Calculations on the gas-phase dissociative electron attachment e⁻ + Bi(vinyl)2 → Bi(vinyl)⁻ + C2H3 with ωB97M-V//ωB97X-D3(BJ) (remark: not checked against measurements) yield a thermochemical threshold at 0 K of 1.03 eV.

With r2SCAN-D4//ωB97X-D3(BJ), we obtain for the gas-phase dissociative ionization e⁻ + ZnCl(OSiH3) → ZnCl + SiH3O⁺ (rearranged) + 2 e⁻ (remark: not checked against measurements) a thermochemical threshold at 0 K of 10.57 eV.

With r2SCAN-D4//ωB97X-D3(BJ), we obtain for the gas-phase dissociative ionization e⁻ + SnCl2(NH2) → SnCl2⁺ + NH2 + 2 e⁻ (remark: not checked against measurements) a thermochemical threshold at 0 K of 11.13 eV.

With CCSD(T)//ωB97X-D3(BJ), we obtain for the gas-phase dissociative electron attachment e⁻ + AlMe2(OiPr) → AlMe(OiPr) + CH3⁻ (remark: not checked against measurements) a thermochemical threshold at 0 K of 3.49 eV.

With B2GP-PLYP-D3(BJ)//ωB97X-D3(BJ), we obtain for electron-attachment-induced NH3 loss from gas-phase TiF3(NH3) giving TiF3⁻ (remark: not checked against measurements) a thermochemical threshold at 0 K of 0.12 eV.

With ωB97M-V//ωB97X-D3(BJ), we obtain for the polar dissociation of an isolated MnCl(CO)3 molecule to MnCl(CO)2⁻ and CO⁺ by electron impact (remark: not checked against measurements; the double hybrid and the other functionals disagree; a ground state's spin is unsure; spin-contaminated) a thermochemical threshold at 0 K of 13.22 eV.

Calculations on the gas-phase dissociative ionization e⁻ + NMe2Pr → CH2NMe2⁺ + C2H5 + 2 e⁻ (parent molecule: N,N-dimethylpropylamine) with r2SCAN-D4//ωB97X-D3(BJ) yield a thermochemical threshold at 0 K of 8.65 eV.

With ωB97M-V//ωB97X-D3(BJ), we obtain for the gas-phase DEA reaction SiH2(NSi2H6) + e⁻ → SiH(NSi2H6) + H⁻ (remark: not checked against measurements) a thermochemical threshold at 0 K of 1.43 eV.